* the gas-phase reaction Ru(CO)4(PH3) → Ru(CO)3(PH3) + CO: ωB97M-V//PBE0-D3(BJ) (remark: this method missed its lab check) G(products) − G(reactants) at 700 K and 1 bar 17 kJ/mol
* a shorted capacitor of tetragonal (P4mm) PbZr0.5Ti0.5O3 (001) between Pt(001) electrodes, 16 cation planes thick, ending in (Zr,Ti)O2 below and PbO above, ordered alloy, fcc Pt strained to fit the film, abrupt single-domain model: RPBE on r²SCAN+rVV10 geometries (remark: not checked against measurements) Δ[(φ_n,top + φ_n,bottom)/2] between polarization states (up − down) -0.12 eV, energy per unit area for upward polarization relative to downward -1.17 J/m2
* substitutional Pd at the Si site 0.6 Å below the Co/Si-terminated CoSi(100) surface: rev-vdW-DF2 signed vertical distance of Pd above the clean slab's top atoms -0.51 Å, Pd off-centering distance 0.14 Å, closest palladium–cobalt contact distance 2.42 Å, closest palladium–silicon contact distance 2.57 Å, q_Bader(Pd) -0.36 e, Δr_max (host atoms) 0.20 Å
* a-InGaZnO (In:Ga:Zn = 4:1:1), O atom (bonded to 2 In and 1 Ga; 3.18 Å from the defect) at interstitial H (charge -1; as H on metal; nearest metals Zn at 1.6 Å, In at 2.4 Å, Ga at 2.9 Å, In at 3.0 Å and In at 3.0 Å): HSE06 on r²SCAN geometries (remark: such values missed their lab check; a learned potential made the glass; usually not the lowest form at this charge) ¹⁷O quadrupole coupling constant (C_Q) 3.71 MHz
* Ge(100)-p(2×2) (clean, buckled dimers), F atom (bonded to C; one of 6 alike) of intact adsorbed hexafluoroacetylacetone (enol), θ = 0.78 nm⁻²: r²SCAN ΔSCF on r²SCAN+rVV10 geometries (remark: its lab check passed, but had no case like this) F 1s BE (vs. E_vac of the adsorbate-free surface, one-point calibration to experiment) 692.26 eV
* amorphous Si2N2O with 1.7 NH2, 3.4 OH and 3.4 NH per nm², recoil ejection of O from the surface, kick along the outward normal to the O atom, which has 2 O-Si bonds to the surface and lies 2.79 Å below the highest atom, 1.18 nm² cell at 0 K: r²SCAN (remark: a learned potential made the glass) mean O–Si anchoring bond length, pre-kick 1.63 Å, q_Bader of the kicked O (before the kick) -1.64 e, average net atomic charge (Bader) per Si atom bonded to it before the recoil is applied 3.13 e
* amorphous Ga-Zn mixed oxide with a molar Ga-to-Zn ratio of 2:1, O atom (bonded to 2 Ga and 1 Zn; 2.95 Å from the defect) at an O vacancy (charge 0; the missing O was bonded to 3 Ga; nearest metals Ga at 1.4 Å, Ga at 2.2 Å, Ga at 2.8 Å, Zn at 3.3 Å and Ga at 3.3 Å): LAK on r²SCAN geometries (remark: such values missed their lab check; a learned potential made the glass) ¹⁷O quadrupole coupling constant (C_Q) 4.44 MHz
* acetone adsorbed on Si(111), with one H on each top Si atom, molecularly adsorbed at 0.87 per nm²: r²SCAN+rVV10 (remark: not checked against measurements; at best metastable, as a reacted form is lower in r2SCAN+rVV10) adsorbate binding energy E_b (more negative = stronger binding) -0.23 eV
* Si–O bond cleavage in the silicon oxynitride cluster model Si(NH2)2(OH)-OSiH3 by H3PO4 together with H3O⁺ in aqueous solution, with 3 extra water molecules treated explicitly, 1 mol L⁻¹ preassembled etchant, via an associative pathway: LC-ωPBE-D3(BJ)/SMD//B3LYP-D4 (remark: this method missed its lab check; the change with temperature is unreliable; probably overstates the barrier, as another protonated group would leave first) log₁₀(k_TST/s⁻¹) per bond (80 °C, [preassociated etchant] = 1 M) 5.6, log₁₀(k_TST/s⁻¹) per bond (160 °C, [preassociated etchant] = 1 M) 6.7
* a-InGaZnO (In:Ga:Zn = 1:1:4), In atom (bonded to 6 O at 2.14 to 2.52 Å), no defects, quench #6: r²SCAN (remark: such values missed their lab check, which had only other elements; a learned potential made the glass) indium-115 quadrupolar coupling C_Q 192 MHz, quadrupolar asymmetry 0.49
* Si–N bond cleavage in SiF3-NHSiH3 (a silicon nitride cluster model) by HF2⁻ with NH4⁺ in aqueous solution, with 3 extra water molecules treated explicitly, 1 mol L⁻¹ preassembled etchant, via an associative pathway: LC-ωPBE-D3(BJ)/SMD//B3LYP-D4 (remark: this method missed its lab check; in ωB97M-V/SMD it lies below a neighboring minimum, so is no barrier from that side) TS3 free energy referenced to the free reactants (Si-O bond making, 25 °C) -6.7 kJ/mol
* hydroxylated (-111) surface of monoclinic ZrO2 with 4.5 bridging OH groups per nm², C atom (in C5H7O2; bonded to 3 H and C; one of 2 alike) of reacted acetylacetone (enol) (split into C5H7O2 (on Zr) and H (on O)), θ = 0.75 nm⁻²: r²SCAN ΔSCF on r²SCAN+rVV10 geometries (remark: not checked against measurements; other products may be lower) core-level shift of C 1s with respect to the C bonded to 3 H and C in gaseous acetylacetone, averaged over 2 such atoms -1.20 eV, initial-state part of the C 1s shift (relative to C bonded to 3 H and C in gaseous Hacac, a mean over 2 such atoms) 0.16 eV, final-state (screening) part of the C 1s shift (relative to C bonded to 3 H and C in gaseous Hacac, a mean over 2 such atoms) -1.36 eV